Calculated properties

- MgPdIn (space group P4/mbm): r2SCAN+rVV10 net spin moment 0.00 μ_B/atom
- SrCaP2Se6 (space group P-1): HSEsol net spin moment 0.00 μ_B/atom